Calculated properties

InAuSb2 in P3m1, #156 was studied in r²SCAN+D4, where its DOS within ~0.2 eV of EF equals 0.519 states/eV per atom and its avg. Fermi velocity vF equals 6.679 10⁵ m/s.